First-principles data

With r2SCAN+rVV10 with HSE06 band edges, we obtain for 1L-GaSe in contact with Nb2CS2 (remark: this method failed a lab check: a barrier's change between two contacts, against spectra) an electron barrier of 2.179 eV and a hole barrier of 0.809 eV.
Calculations on the Cd (0001)/baddeleyite-type HfO2 (−111) interface with r2SCAN+rVV10 (remark: this method failed a lab check: a work of adhesion's change between two substrates) yield a work of separation of 0.62 J/m², a work of adhesion (at most twice the metal's surface energy) of 0.62 J/m² and a contact angle of 69 degrees.